compound & system & method & remark & result & experiment \\
\hline
F-43m ZnS(110) on top of Ima2 Ca$_2$Ga$_2$O$_5$(010) & - & r²SCAN+rVV10 & - & work of interfacial separation 1.28 J/m2; shortest film–substrate distance 1.96 Å; potential step due to the interface dipole 0.70 eV & - \\
C2/m CuAl(10-1) on top of R-3m MgCN$_2$(01-12) & - & r²SCAN+rVV10 & - & shortest film–substrate distance 1.96 Å; potential step due to the interface dipole 1.89 eV & - \\
P-3m1 Sm$_2$O$_2$S(0001)/Pnma SrZnO$_2$(001) stack & - & r²SCAN+rVV10 with HSE06 band edges & 4f levels left out & valence-band offset (Sm$_2$O$_2$S minus SrZnO$_2$) 0.40 eV; conduction-band offset (Sm$_2$O$_2$S minus SrZnO$_2$) 0.48 eV & - \\
P4/nmm AgLaOS(001)/Immm Sr$_2$PdO$_3$(001) stack & - & r²SCAN+rVV10 with HSE06 band edges & - & valence-band offset (AgLaOS minus Sr$_2$PdO$_3$) 0.33 eV; conduction-band offset (AgLaOS minus Sr$_2$PdO$_3$) 0.69 eV & - \\
Pmn2$_1$ WTe$_2$(001) on top of Fm-3m Al(111) & - & r²SCAN+rVV10 & - & work of interfacial separation 0.44 J/m2; shortest film–substrate distance 3.10 Å; work function of WTe$_2$ minus that of Al 0.59 eV & - \\
NiSb/Si(110) interface & - & DFT-r2SCAN & - & interface energy per unit area 0.57 J/m2 & - \\
interface of β-Al$_{0.5}$In$_{0.25}$Ga$_{1.25}$O$_3$ with β-(Al$_{0.25}$Ga$_{0.75}$)$_2$O$_3$, strained to β-Al$_{1.5}$In$_{0.5}$O$_3$ (010) & - & a dielectric-dependent hybrid with spin–orbit coupling & this method failed a lab check: barrier for holes & valence-band offset (β-Al0.5In0.25Ga1.25O3 minus β-(Al0.25Ga0.75)2O3) 0.058 eV & - \\
ZrNi$_2$Si$_2$/GaN(0001) interface & - & DFT-r2SCAN & - & interface energy per unit area 0.60 J/m2 & - \\
NiSi$_{0.5}$Ge$_{0.5}$(10-1)//Si$_{0.5}$Ge$_{0.5}$(111) interface, La on Ni site & areal density 0.94 × 10¹⁴ cm⁻² & DFT-r2SCAN & another sort of site lies lower; an idealized interface; this method failed its lab check & energy of segregation to the interface from within NiSi$_{0.5}$Ge$_{0.5}$ -4.23 eV; ΔSBH for electrons (doped − undoped) -0.01 eV & - \\
ScCu$_2$Ga/Ga$_2$AsP(110) interface & - & DFT-r2SCAN & - & interface energy per unit area 0.14 J/m2 & - \\
P42/nmc ZrO2(001) on Im-3m W(100) & - & r²SCAN+rVV10 & this method missed its lab check & normal component of the film's electronic dielectric tensor 4.69 & - \\
P42/mnm TaO2(110) on P63mc AlN(11-20) & - & r²SCAN+rVV10 & - & shortest film–substrate distance 1.81 Å; potential step due to the interface dipole 0.62 eV & - \\
CaSi/Si(110) interface, with Ge segregated at the interface & - & r²SCAN with HSE06 band edges & this method failed its lab check & n-type Schottky barrier height 0.52 eV; p-type Schottky barrier height 0.60 eV & - \\
P4/mbm Nb$_3$B$_2$(100) on top of P2$_1$/c La$_2$SiO$_5$(010) & - & r²SCAN+rVV10 & - & shortest film–substrate distance 2.12 Å; potential step due to the interface dipole 1.64 eV & - \\
NbPd$_3$/GaAs(001) interface & - & DFT-r2SCAN & - & interface energy per unit area 0.57 J/m2 & - \\
P4/nmm PbClF(001) contacted by Im-3m W(100) & - & r²SCAN+rVV10 with HSE06 band edges & this method failed a lab check: a barrier's change between two metals on one substrate & p-type Schottky barrier height 2.98 eV & - \\
F-43m CuI(100)/F-43m InAs(100) stack, lattice match 3 & - & r²SCAN+rVV10 with HSE06 band edges & not checked against measurements & valence-band offset (CuI minus InAs) 0.22 eV; conduction-band offset (CuI minus InAs) 2.48 eV & - \\
interface of Al$_{0.25}$Ga$_{0.75}$P$_{0.1875}$Sb$_{0.8125}$ with AlSb, strained to GaSb (001) & - & HSE06 with spin–orbit coupling & - & conduction-band offset (AlSb minus Al$_{0.25}$Ga$_{0.75}$P$_{0.1875}$Sb$_{0.8125}$) 0.375 eV; valence-band offset (Al$_{0.25}$Ga$_{0.75}$P$_{0.1875}$Sb$_{0.8125}$ minus AlSb) 0.282 eV; computed band gap E$_g$ of Al$_{0.25}$Ga$_{0.75}$P$_{0.1875}$Sb$_{0.8125}$ 0.799 eV; computed band gap E$_g$ of AlSb 1.456 eV & - \\
vertical HfNBr/GaGeTe heterostructure of monolayers & - & HSE06 with r²SCAN's spin-orbit shift & - & computed band gap E$_g$ of GaGeTe 1.585 eV; computed band gap E$_g$ of HfNBr 2.972 eV & - \\
V2C on 3C-SiC(001) & - & r²SCAN with HSE06 band edges & this method failed its lab check & n-type Schottky barrier height 0.53 eV; p-type Schottky barrier height 1.69 eV & - \\
AlAs0.1875P0.8125/Al0.25Ga0.75P on Al0.375Ga0.625P(001) & - & HSE06 with spin–orbit coupling & - & conduction-band offset (Al$_{0.25}$Ga$_{0.75}$P minus AlAs$_{0.1875}$P$_{0.8125}$) 0.465 eV; valence-band offset (AlAs$_{0.1875}$P$_{0.8125}$ minus Al$_{0.25}$Ga$_{0.75}$P) -0.281 eV; computed band gap E$_g$ of AlAs$_{0.1875}$P$_{0.8125}$ 2.050 eV; computed band gap E$_g$ of Al$_{0.25}$Ga$_{0.75}$P 2.234 eV & - \\
Cu$_3$Au(111)/fluorite-structured BaF$_2$(110) interface & - & r²SCAN+rVV10 & this method failed a lab check: a work of adhesion's change between two substrates & work of separation (WoS) 0.45 J/m2; metal–substrate work of adhesion W$_a$ (not exceeding 2σ_metal) 0.45 J/m2; wetting angle 136 ° & - \\
Pm-3m BaZrO$_3$(100) contacted by P6$_3$/mmc V$_2$AlC(0001) & - & r²SCAN+rVV10 with HSE06 band edges & this method failed a lab check: a barrier's change between two metals on one substrate & n-type Schottky barrier height 0.48 eV; p-type Schottky barrier height 4.19 eV & - \\
I-42d CuInSe$_2$(110)/I-42d MgGeAs$_2$(110) stack & - & r²SCAN+rVV10 with dielectric-dependent hybrid r²SCAN band edges & not checked against measurements & valence-band offset (CuInSe$_2$ minus MgGeAs$_2$) 0.05 eV; conduction-band offset (CuInSe$_2$ minus MgGeAs$_2$) -0.85 eV & - \\
Hf on AlAs(110) & - & DFT-r2SCAN & - & interface energy per unit area -0.02 J/m2 & - \\
Hf$_2$Au/3C-SiC(110) interface & - & DFT-r2SCAN & - & interface energy per unit area 1.63 J/m2 & - \\
Ni/3C-SiC(110) interface & - & r²SCAN with HSE06 band edges & this method failed its lab check & n-type Schottky barrier height 0.74 eV; p-type Schottky barrier height 1.48 eV & Ni on SiC (3C): Schottky barrier for electrons = 0.54 eV ((100) face, grown on 3C-SiC, C-V); Ni on SiC (4H): Schottky barrier for holes = 1.31 eV (1.2e+16 carriers per cm³, 300 K, p-type, I-V) \\
AgMg(110) on Ti5Si3(10−10) (Mn5Si3 structure) & - & r²SCAN+rVV10 & - & work of separation (WoS) 2.19 J/m2; metal–substrate work of adhesion W$_a$ (not exceeding 2σ_metal) 2.18 J/m2; wetting angle 0 °; interfacial distance 2.09 Å & - \\
Rh(111)/Ti-ended tetragonal perovskite-structured PbTiO$_3$(100) interface & - & r²SCAN+rVV10 & - & interfacial distance 2.02 Å & - \\
Pm-3m HfRu(110) on top of Pm-3m CsHgF$_3$(110) & - & r²SCAN+rVV10 & this method failed a lab check: work of separation & work of interfacial separation 3.24 J/m2 & - \\
Fd-3m LaRh$_2$(110) on top of R-3m RbHoS$_2$(10-11) & - & r²SCAN+rVV10 & - & shortest film–substrate distance 2.27 Å; potential step due to the interface dipole 1.41 eV & - \\
Ru$_2$B$_3$/4H-SiC(0001) interface & - & DFT-r2SCAN & - & interface energy per unit area 1.03 J/m2 & - \\